Calculated properties

[mBEEF] C2Sb2O6S2 (C2/c, monoclinic), at 6 GPa (remark: doubtful): hole mass (harmonic mean over directions) = 1.008 m_e
[MVS] HgGa2Te2Se2 (P1, triclinic): hole mass (harmonic mean over directions) = 0.392 m_e
[DFT-r2SCAN] RbAuC2 (P4_2/mmc, tetragonal) (remark: doubtful): hole mass (harmonic mean over directions) = 0.700 m_e
[DFT-r2SCAN] PtSeO4 (Cmcm, orthorhombic) (remark: doubtful): hole mass (harmonic mean over directions) = 2.477 m_e
[DFT-PBEsol] ordered Zn0.5Mg0.5Se (Cm, monoclinic), Cm order: hole mass (harmonic mean over directions) = 0.357 m_e, energy relative to the Pmc21 order = 2.872 meV/atom
[DFT (LDA)] CuGaSi2O6 (R3, rhombohedral), -2% biaxial strain in the (0001) plane (remark: doubtful): hole mass (harmonic mean over directions) = 4.811 m_e
[DFT-PBEsol] Nb2MoO8 (Cmm2, orthorhombic), on the lattice of V2MoO8: hole mass (harmonic mean over directions) = 2.129 m_e, median energy of the optical transitions = 5.886 eV
[AM05] Mg3Y2LuN3O3 (C2/m, monoclinic), on the lattice of Mg3LuSc2N3O3: hole mass (harmonic mean over directions) = 0.193 m_e
[rVV10] C6H6Al2F2O4 (P-1, triclinic) (remark: doubtful): hole mass (harmonic mean over directions) = 1.816 m_e
[PBEsol+D3(BJ)] MgCdZnHgS4 (Pmm2, orthorhombic): hole mass (harmonic mean over directions) = 0.388 m_e
[DFT-r2SCAN] CaLu2O4 (Fd-3m, cubic) (remark: doubtful): hole mass (harmonic mean over directions) = 1.801 m_e
[HLE17] Cs6TaNbSe8 (P-43m, cubic), on the lattice of Cs6TaNbPo8: hole mass (harmonic mean over directions) = 3.296 m_e